DFT results

When AlRbO₂ (space group Fd3̄m) ((110) in-plane biaxial strain of +3%, no out-of-plane cell relaxation) is calculated with DFT (LDA), the electron band mass is 0.37 m_e.
We ran PBE+D3 on Ga₃AlO₆ (space group R3) and found that its electron band mass is 0.27 m_e.
We ran GFN1-xTB (tight binding) on SnSi₇C₈ (space group P3m1) and found that its electron band mass is 0.82 m_e.
When a two-dimensional (2D) nanosheet of BiKCl₄ is calculated with RPBE+D3 (remark: doubtful), the electron band mass is 0.66 m_e.
We ran DFT-PBEsol on Pb₅S₂Se₂Te (space group R3̄m) (remark: doubtful: the gap is so narrow that the bands may be inverted) and found that its electron band mass is 0.11 m_e.
When TiZrSr₂O₆ (space group Amm2) (relaxed from orthorhombic Amm2) is calculated with AM05+U (remark: doubtful), the electron band mass is 0.91 m_e.
When InCaRbP₂ (space group P4̄m2) is calculated with PBEsol+D3(BJ), the electron band mass is 0.21 m_e.
When HfSiO₄ (space group F4̄3m) (constrained to the GeSiO₄ lattice) is calculated with DFT (r2SCAN), the electron band mass is 0.65 m_e.